Computed values

BaRhPtIn2 (P4/nmm, no. 129), neutral Ba vacancy (VBa), 30-atom cell
functional: MS1
DOS near E_F (about ±0.4 eV): 0.469 states/eV per atom